Calculated properties

According to LDA, CoCu2Al4 (Cm) has a density of electronic states g(E) within roughly 0.2 eV on either side of the Fermi level of 0.364 states/eV per atom.

At the r2SCAN level, H-site Cl (site 1 of 3) in FrRb4H5 (Immm) (1-in-15 replacement) shows a substitution energy of -3.78 eV.

At the PBEsol level, a (100)-oriented MnPdP surface (P4/nmm) (9.1 Å thick film) shows a vacuum work function of 4.53 eV.

At the r2SCAN level, Rh-site Ag in TiVRhGa (F-43m) (1-in-8 replacement) shows a substitution energy of 3.29 eV.

According to GAM, CdZn2Te3 (Cmc21) has a harmonic mean of the directional hole effective masses of 0.233 m0.

According to DD-r2SCANH, O-site N (site 2 of 2) in jimboite (Mn3B2O6) (1-in-24 replacement) (remark: not the ground state) has a calculated largest eigenvalue gap in the neighborhood of the Fermi level of 2.988 eV, a calculated HOMO-LUMO energy gap ΔE_HL of 2.988 eV, a total magnetic moment per cell of 59 μ_B and a max. atomic spin moment m_s of 4.493 μ_B.

According to r2SCAN+SOC, a neutral Ti vacancy in TiRh4Al5 (P4/mmm) (40-atom cell) has a density of electronic states g(E) within roughly 0.4 eV on either side of the Fermi level of 0.368 states/eV per atom.

According to optPBE-vdW, NiAgCu2Al6 (Cm) (remark: doubtful: it includes the strain energy of another functional's geometry) has a heat of formation of -0.23 eV atom⁻¹.

At the HLE17 level, a (101) film of cadmium(II) oxide (CdO) (ca. 10 Å thick, outermost cadmium exchanged for magnesium) shows a conduction band minimum below the vacuum level of 4.74 eV.

At the HSE06 level, a (010)-oriented Pb3SeTe2 surface (Pmmn) (9.5 Å thick film) shows a mean nearest-neighbor separation of 3.041 Å, a film thickness (nucleus to nucleus) of 6.443 Å and a minimum nearest-neighbour distance of 2.928 Å.

At the r2SCAN level, S-site Se (next to 3 Cu and 1 Ge) in copper germanium sulfide (Cu2GeS3) (Imm2) (1-in-15 replacement) shows a unit cell dimension a of 3.763 Å, a unit-cell edge length b of 11.15 Å, a lattice constant c of 5.294 Å, a mean dopant–neighbour distance over the 4 closest atoms of 2.383 Å and a volumetric strain based on volume per atom of 1.129 %.

According to PBEsol, a neutral P-on-S antisite in Y8As3PS3 (R-3m) (30-atom cell) has a density of electronic states g(E) within roughly 0.4 eV on either side of the Fermi level of 0.359 states/eV per atom.

At the PBEsol level, Ra-site Cs in Ra2YOsO6 (Fm-3m) (1-in-8 replacement) (remark: not the ground state; doubtful: the moment doesn't fit the electron count, so bands are partly filled on this k-mesh) shows a density of electronic states g(E) within roughly 0.4 eV on either side of the Fermi level of 0.343 states/eV per atom, a spin polarization near E_F of 44.89 %, a total magnetic moment per cell of 10.01 μ_B and a max. atomic spin moment m_s of 1.212 μ_B.

According to LDA, a (010)-oriented Ba2GeNAs surface (P21/m) (4.2 Å thick film) (remark: doubtful: it includes the strain energy of another functional's geometry) has a surface energy σ of 0.59 J/m2.

According to SevenNet-0 (machine-learned potential), Ce4N2Se3 (C2/c) has a heat of formation of -1.77 eV atom⁻¹.

At the PET-OMat-S (machine-learned potential) level, Ta3TiRh4Cu16 (P-43m) shows a G_VRH of 70.41 GPa, an isotropic Young's modulus in the Voigt–Reuss–Hill (VRH) scheme of 186.6 GPa, a max. Γ phonon freq. (computed cell) of 382.0 cm⁻¹, an E_mix (ref. TaRhCu4 and TiRhCu4, both F-43m) of -1.194 meV/atom, a VRH Poisson's ratio of 0.325 and a polycrystalline longitudinal sound velocity of 5.010 km s⁻¹.

According to MACE-MPA-0 (machine-learned potential), Ga5AlAs4Sb2 (Pmm2) has a bulk elastic modulus of 55 GPa.

According to HSE06, a (11-20)-oriented Co2NiAl4 surface (R3m) (5.4 Å thick film) has a net magnetization of 0.47 μB per atom.

According to HSE06, a (001) film of Pd2Au5Ag2 (slab thickness of about 8 Å, indexed in the ordered cell, Au atoms nearest the surface replaced with Zn) has a vacuum work function of 3.93 eV.

At the MACE-MPA-0 (machine-learned potential) level, Ag substituting for Ir (site 2 of 3) in La2Ir5B4 (Fmmm) (1 in 15) shows a substitution energy of 1.88 eV.

According to vdW-DF2, a (100)-oriented BaCuSeF surface (P4/nmm) (6.2 Å thick film) has a conduction band minimum below the vacuum level of 2.62 eV.

At the r2SCAN+rVV10 level, the (001) surface of zinc tungstate (ZnWO4) (P21/c) (10.3 Å thick film) shows a conduction band minimum below the vacuum level of 4.94 eV.

According to HSE06, Hg-site W in cinnabar (mercuric sulfide) (1-in-12 replacement) (remark: doubtful: it includes the strain energy of another functional's geometry) has a substitution energy of 2.18 eV.

At the PET-OMat-S (machine-learned potential) level, Ni-site Li (site 2 of 2) in FeCoNiB3 (Cm) (1-in-6 replacement) shows a substitution energy of 0.61 eV.